DFT results

When LiNi5 (P-62m) is calculated with MS0 (remark: doubtful: it includes the strain energy of another functional's geometry), the formation enthalpy is 0.06 eV/atom.

When Ta3W3Mo2 (Immm) (-2.4% uniaxial strain along [001]) is calculated with HSE, the computed bandgap energy is 0.00 eV.